DFT results

r²SCAN predicts that Cu2ZrSe2S (C2/m) has a hole effective mass along the b axis of 0.28 m0, a mh* at 34° from [101] of 2.0 m0 and a mh* at 16° from [10−1] of 3.1 m0.
r²SCAN gives Ti2MnCo3 (P63/mmc) a mean Mn spin moment together with the spin it induces in its surroundings of 1.71 μB and a mean Co spin moment together with the spin it induces in its surroundings of 0.82 μB.
r²SCAN gives La6Ru2N (P21/c) an unsigned quadrupole coupling constant (QCC) of N of 0.330 MHz and a maximum nitrogen nuclear quadrupole resonance (NQR) frequency of 0.307 MHz.
r²SCAN gives Y3Cu2Zn4 (C2/m) a copper electric field gradient (Vzz) of 6.76 ×10²¹ V/m², a ηQ(Cu) of 0.03, an unsigned quadrupole coupling constant (QCC) of Cu of 36.0 MHz and a maximum copper nuclear quadrupole resonance (NQR) frequency of 18.0 MHz.
r2SCAN+rVV10 predicts that Sr2AlGeP (P21/m) has a m*_DOS (electrons) of 1.7 m0, a NC (300 K) of 5.5e+19 per cm³, an energy difference between the first and second conduction bands of 0.00 eV, a hole effective mass of 0.26 m0, a valence band DOS mass of 0.51 m0 and a Nv at 300 K of 9.1e+18 per cm³.
r²SCAN gives ScFeGa (Amm2) an avg. Bader charge (Sc) of 1.44 e, an avg. Bader charge (Fe) of -0.65 e and an avg. Bader charge (Ga) of -0.79 e.
r²SCAN predicts that IrSi64 (R-3m) has an enthalpy of formation of 0.03 eV/atom.
r²SCAN predicts that ZrCu2P2 (Cmcm) has a zirconium electric field gradient (Vzz) of -0.39 ×10²¹ V/m², a ηQ(Zr) of 0.31, an unsigned quadrupole coupling constant (QCC) of Zr of 1.68 MHz and a maximum zirconium nuclear quadrupole resonance (NQR) frequency of 0.495 MHz.